{"compound": "Si(111) with 100% of its topmost atoms present as Si–H (one H each)", "system": "band of the Si-H stretch of SiH bonded to three Si (the lower in wavenumber of 2 such; 2 modes per cell) at the reacting site after the step Si-H* + Hf(NEtMe)4 → Si-Hf(NEtMe)3* + HNEtMe, 1.2 nm² surface cell", "method": "rev-vdW-DF2", "remark": "the product may have lower forms", "mean length of the stretching bonds [Å]": 1.513}
{"compound": "SiO₂(101) (α-cristobalite, 4.9 single silanols/nm²)", "system": "band of the Hf-N stretch of N bonded to two C and Hf (mixed with the rock of CH3 bonded to N; one mode per cell) at the reacting site after the step O-Hf(C5H5)(NMe2)2* → O-HfH(C5H5)(NMe2)* + MeN=CH2 (earlier: HfCp(NMe2)3 binds at O-H and loses NMe2 as HNMe2), 1.6 nm² surface cell", "method": "r²SCAN+rVV10", "remark": "the product may have lower forms", "mean length of the stretching bonds [Å]": 2.002, "Cartesian force constant between the bond's two atoms (along the bond) [eV/Å²]": 20.3, "share of the named motion in the band [%]": 45}
{"compound": "(0001)-oriented β-Si₃N₄ with 6.0 NH₂ and 6.0 NH surface species per nm²", "system": "band of the symmetric C-H stretch of CH3 bonded to O (3 modes per cell) at the reacting site after the step N-H* + Hf(OMe)4 → N-Hf(OMe)3* + MeOH, 1.5 nm² surface cell", "method": "rev-vdW-DF2", "remark": "the product may have lower forms", "mean length of the stretching bonds [Å]": 1.110}